First-principles data

At the rev-vdW-DF2 on r²SCAN+rVV10 geometries level, the reaction B-O + HCl → B-Cl + H-O of one molecule with one B-O bond in borosilicate glass (Si30B8O72 model, Si:B = 15:4) (for cleavage of one typical 1.36 Å bond between the B under attack (bound to 3 O) and the departing O (bound to 1 B and 1 Si, bond angle 143°)) (remark: not checked against measurements; the glass is a bond-switching model) shows a reactant complex energy with respect to the isolated molecule and the empty glass of -0.05 eV.
At the r²SCAN on r²SCAN+rVV10 geometries level, the reaction Si-CH3 + CH3OH → Si-OCH3 + CH4 of one molecule with one Si-CH3 bond in porous organosilica glass (SiCOH) with Me/Si = 2/3 (simulation cell: Si27C18O45H54) (one bond chosen for product stability, 1.85 Å long, coordination 3 O + 1 C at the attacked Si and 3 H + 1 Si at the leaving C, angles to the bond at that C 111°, 111°, 112°) (remark: not checked against measurements; the glass is a bond-switching model) shows a reactant complex energy with respect to the isolated molecule and the empty glass of -0.24 eV.